amorphous In-Ga-Zn oxide (In:Ga:Zn = 5:1:3), O atom (bonded to 2 In and 1 Zn at 1.92 to 2.06 Å), defect-free, quenched sample 4 | HSE06 on r2SCAN geometries (remark: such values missed their lab check; a learned potential made the glass) | C_Q (e²qQ/h) of ¹⁷O 4.84 MHz
AlN (wurtzite), La content 33.3% of cation sites, (0001) film at -3% biaxial strain, one quasi-random Al32La16N48 cell | PBEsol (remark: not checked against measurements) | a-axis length 3.275 Å | c 5.532 Å
gaseous CoCl(CO), name: carbonylchlorocobalt | ωB97M-V//ωB97X-D3(BJ) | Co 3d contribution to the hole orbital after ionisation without geometry relaxation 62 % | Cl 3p contribution to the hole orbital after ionisation without geometry relaxation 25 % | C 2p contribution to the hole orbital after ionisation without geometry relaxation 6 % | O 2p contribution to the hole orbital after ionisation without geometry relaxation 5 % | root-mean-square radius of the orbital emptied on vertical ionisation 1.6 Å
bare Cu2O(111), ordered monolayer of the phosphonic acid C12H11O3P (R-PO(OH)2 → RPO3H* + H*, R = biphenyl-4-yl, H* on a surface anion), 4.84 molecules per nm², 3 per cell | optB88-vdW on rev-vdW-DF2 geometries (remark: this kind of calculation missed its lab check; such changes were mostly too negative; a non-stoichiometric surface may be more stable; not every molecule is bonded to the surface; protons moved, so the layer isn't quite the equation's product; includes a rearrangement of the surface) | Φ_coated − Φ_uncoated (step in E_vac at zero band bending) -1.49 eV
3C-SiC (space group F-43m), substitutional Be impurity at the C site (Be(C)), charge +4, Be relaxed off the site, like an interstitial beside a vacancy | r2SCAN | d(Be–C) for the 3 closest C neighboring Be or its starting site 1.83 Å | longitudinal force constant between Be and each of the 3 nearest C atoms neighboring it or its starting site 4.5 eV/Å² | d(Be–Si) for the 3 closest Si neighboring Be or its starting site 2.32 Å | longitudinal force constant between Be and each of the 3 nearest Si atoms neighboring it or its starting site 4.8 eV/Å² | interatomic distance between Be and the 4th through 6th closest of the silicon atoms adjacent to it or to its unrelaxed position 2.33 Å | Be–Si stretching force constant for the 4th to 6th nearest Si among the neighbors of Be and of its initial site 3.4 eV/Å²
Mg atom dissolved interstitially in amorphous LaAlO3, mean over cells' lowest sites | r2SCAN+rVV10 on r2SCAN geometries (remark: not checked against measurements; a learned potential made the glass; charge or spin leaves the guest in some cells; a charge between them is left out, as it didn't stay on the guest) | ε(0/+2) − Ev 3.77 eV
In-Ga-Zn oxide (amorphous, 5:1:6 metal atomic ratio), O atom (bonded to 1 In, 1 Ga and 2 Zn at 1.83 to 2.24 Å), defect-free, quenched sample 1 | r2SCAN (remark: such values missed their lab check; a learned potential made the glass) | C_Q (e²qQ/h) of ¹⁷O -2.04 MHz | ηQ 0.55
SiH3CH3 adsorbed on Si-terminated MnP-type RhSi(011) (axes b < a < c) | r2SCAN+rVV10//rev-vdW-DF2 (remark: the same calculation in rev-vdW-DF2 missed its lab check on binding energies) | harmonic Gibbs free energy of adsorption at 10 Pa and 200 °C 0.54 eV | harmonic Gibbs free energy of adsorption at 10 Pa and 300 °C 0.77 eV | harmonic Gibbs free energy of adsorption at 10 Pa and 400 °C 0.99 eV
Si(100)-(2×1) with two Cl atoms per dimer, one at each end, F atom (in F4Hf; bonded to Hf; one of 3 alike) of reacted HfF4 (turned into ClF4Hf (with Cl from the slab, on Si)), coverage 0.85 per nm² | HSE06 ΔSCF on r2SCAN+rVV10 geometries (remark: not checked against measurements; other products may be lower) | F 1s core-level shift with respect to Hf-bound F in gaseous HfF4 -2.36 eV
chlorinated monoclinic HfO2(-111), with 9.2 Cl per nm², top Hf atom (originally bonded to 4 O and 3 Cl) carrying 2 tfac (the surface has 2 Cl fewer; tfac = trifluoroacetylacetonate), 1.31 nm² cell | r2SCAN+rVV10 (remark: includes the strain of a crowded layer) | Bader charge of the Hf atom 2.72 e | net Bader charge of all ligands -1.31 e | distance the Hf atom is displaced outwards 2.60 Å | d_min(Hf–surface) 2.07 Å | no. of Hf-surface bonds left 3
5-cation-layer CeO2(111) slab (fluorite, Fm-3m) in vacuum, with 3 H2O taken up on each face per 51 Å² cell | one-shot HSE06 on r2SCAN+rVV10 orbitals and geometries (remark: not checked against measurements) | energy relative to the bulk cubic (fluorite, Fm-3m) phase and free H2O at 0 K 77.2 meV per cation
gaseous InC7H18NO, the monomer of In2(dmap)2(Me)4, from the crystal with space group P21/c, 4 formula units per primitive cell, an ordered model of a disordered crystal | rev-vdW-DF2 | total dipole moment μ_tot 4.27 D
model Ru native oxide: disordered RuO2 overlayer on Ru(0001), 3.8 OH per nm², reaction O-H* + SiMe2(NMe2)2 → O-SiMe2(NMe2)* + HNMe2 (SiMe2(NMe2)2 = bis(dimethylamino)dimethylsilane), 1.57 nm² cell | RPBE//r2SCAN+rVV10 (remark: not checked against measurements; its electronic state is in doubt; one patch of a glass that a learned potential made; the gaseous product is hardly bound there) | ΔE, separated reactants → adsorbed products 1.43 eV
gas-phase dissociative electron attachment e⁻ + In(dmp) → In + dmp⁻, dmp: 3-dimethylaminopropyl | CCSD(T)//ωB97X-D3(BJ) (remark: not checked against measurements) | thermodynamic threshold (T = 0 K) 2.46 eV
Mo((CH3)3CN)(N(CH3)2)2 adsorbed on Si-terminated Mo3Si(110) | rev-vdW-DF2 | net adsorbate charge (Bader partitioning of the electron density) -0.64 e | ΔΦ_ads at an area of 2.03 nm² per adsorbate -0.87 eV | harmonic ν_max of the adsorbate 3037 1/cm
gas-phase reaction SeH(NEt2) → SeH(NHEt) + C2H4 | r2SCAN-D4//PBE0-D3(BJ) (remark: not checked against measurements) | reaction enthalpy ΔHr at T = 298 K 86.5 kJ mol⁻¹